DFT results

Cs2Nb4O11 (Imma) by DFT-r2SCAN → nearest neighbours (Nb–O) 1.83 Å, nearest neighbours (Cs–O) 2.94 Å
LaNNi (P42/mmc, No. 131) by DFT-r2SCAN → nearest neighbours (Ni–N) 1.85 Å, nearest neighbours (La–N) 2.59 Å
AsS5Sc7 (Cmcm, No. 63) by DFT-r2SCAN → nearest neighbours (Sc–S) 2.49 Å, nearest neighbours (Sc–As) 2.69 Å
Li20Si3P3S23Cl (Pm) by DFT-r2SCAN → nearest neighbours (P–S) 2.03 Å, nearest neighbours (Si–S) 2.08 Å, nearest neighbours (Si–Cl) 2.27 Å, nearest neighbours (Li–S) 2.36 Å
Ag5Ga2Mg (I4/mmm, No. 139) by DFT-r2SCAN → nearest neighbours (Ag–Ag) 2.86 Å, nearest neighbours (Ag–Ga) 2.86 Å, nearest neighbours (Mg–Ag) 2.86 Å
LaSc5In3 (P-62m) by DFT-r2SCAN → nearest neighbours (Sc–In) 2.85 Å, nearest neighbours (La–La) 2.90 Å, nearest neighbours (Sc–Sc) 3.14 Å
CuF4Hg (I4/mcm, No. 140) by DFT-r2SCAN → nearest neighbours (Cu–F) 1.89 Å, nearest neighbours (Hg–F) 2.39 Å
F6LiNaRu (C2/c, No. 15) by DFT-r2SCAN → nearest neighbours (Ru–F) 1.90 Å, nearest neighbours (Li–F) 1.99 Å, nearest neighbours (Na–F) 2.28 Å